bixbyite In2O3, In vacancy defect paired with Mo replacing In, on the In site with 6 O neighbours at a mean 2.18 Å and the In site with 6 O neighbours at a mean 2.19 Å, net spin 1 μB at charge +1 and 0 μB at charge 0; r2SCAN (remark: one charge is never the lowest (negative U); such values missed their lab check); relaxation energy in charge state +1, from the equilibrium geometry of charge state 0 0.48 eV; Huang–Rhys factor in charge state +1, starting from the geometry of charge state 0 14; effective harmonic phonon energy of the q = +1 potential energy curve in the +1/0 configuration coordinate diagram 23 meV; relaxation energy in charge state 0, from the equilibrium geometry of charge state +1 0.85 eV; Huang–Rhys factor in charge state 0, starting from the geometry of charge state +1 24; effective harmonic phonon energy of the q = 0 potential energy curve in the +1/0 configuration coordinate diagram 30 meV